DFT results

1. TiHoSi (P4/nmm): r²SCAN highest phonon frequency 320 cm-1, mean phonon frequency 194 cm-1, Debye temperature of the mean phonon frequency 372 K, widest phonon gap 32 cm-1, zero point energy 36.1 meV/atom, isochoric specific heat at 298 K 0.286 J/(g K)